Within r2SCAN+rVV10 shifted to the HSE06 gap, CuInI₂Br₂ (P1) is found to have a calculated absorption threshold measured from the band-gap energy of 0.07 eV, an optical absorption edge at 10 μm⁻¹ (direct transitions only) of 3.07 eV, a coefficient of direct absorption for 589 nm light of 0.00 per μm and an ideal PCE at 0.5 μm absorber thickness (direct transitions only) of 11.4 %.
YMg₃P₃ (P6₃/mmc) was studied in r2SCAN shifted to the HSE06 gap, where its calculated absorption threshold measured from the band-gap energy equals 1.01 eV, its optical absorption edge at 10 μm⁻¹ (direct transitions only) equals 2.61 eV, its coefficient of direct absorption for 589 nm light equals 0.00 per μm and its ideal PCE at 0.5 μm absorber thickness (direct transitions only) equals 7.7 %.
In₂IrO₆ (Pnnm) was studied in r2SCAN shifted to the HSE06 gap, where its calculated absorption threshold measured from the band-gap energy equals 0.13 eV, its optical absorption edge at 10 μm⁻¹ (direct transitions only) equals 2.14 eV, its coefficient of direct absorption for 589 nm light equals 7.4 per μm and its ideal PCE at 0.5 μm absorber thickness (direct transitions only) equals 25.0 %.
Within r2SCAN+rVV10 shifted to the HSE06 gap, Ag3I2Cl (P3m1) is found to have a calculated absorption threshold measured from the band-gap energy of 0.05 eV, an optical absorption edge at 10 μm⁻¹ (direct transitions only) of 3.98 eV, a coefficient of direct absorption for 589 nm light of 0.00 per μm and an ideal PCE at 0.5 μm absorber thickness (direct transitions only) of 17.1 %.